Calculated properties

Task: estimate the r²SCAN result for an O atom (bonded to 1 In, 1 Ga and 1 Zn; to 2 In, 1 Ga and 1 Zn without the defect; 1.90 Å from the defect) at interstitial H (charge -1; as a hydroxyl; nearest metals Ga at 2.3 Å, In at 2.6 Å, Zn at 3.0 Å, Ga at 3.1 Å and In at 3.1 Å) in amorphous InGaZnO4 of low density (4.75 g/cm³) (remark: such values missed their lab check; a learned potential made the glass; metals trap two of the electrons, and in HSE06 such forms are almost never as stable as charge +1).
Answer: quadrupole coupling C_Q of ¹⁷O -3.74 MHz and field-gradient asymmetry η 0.81